Computed values

Compound; System; Method; Remark; Hole optical mass [m_e]; Drude plasma frequency [eV]
Ca-doped GaAs (F-43m, 3.4×10²⁰ cm⁻³, 1.56% of Ga sites substituted); periodic dopants in the neutral charge state, lattice vectors of the r2SCAN-relaxed undoped host, spin-orbit effects omitted; LAK on r2SCAN geometries; "the same calculation in HSE06 missed its lab check; the mass is rough, as the band is strongly mixed"; 0.577; 0.906